r2SCAN predicts that the vacancy (VGe) in diamond-cubic Ge (at the measured lattice, charge 0, atom: Ge with 3 Ge at 2.52 to 2.53 Å, 2.0 Å from the defect) (remark: the ground state's spin is unsure) has a net Bader charge on Ge in the ground state of 0.03 e and a Δq_Bader(Ge) relative to the pristine bulk of 0.03 e.